Computed values

According to LDA, TiCu2Al (P4/mmm) has a total magnetic moment per atom of 0.00 μ_B/atom.